1. RbAcS2 (P63/mmc): HSE formation energy -2.07 eV per atom
2. Na2PtBi (F-43m): HSE formation energy -0.30 eV per atom